First-principles data

In experiments on PtAl2 (Fm-3m), the band gap is 0 eV (a metal, no gap). Calculations on PtAl2 (platinum dialuminide) (I4/mcm, No. 140) with DFT-r2SCAN yield a calculated band-gap energy of 0.00 eV.

With DFT (LDA), we obtain for the CuPt-ordered AsIn2P(11-20) surface (thickness t = 4.2 Å) an ionisation energy of 5.41 eV.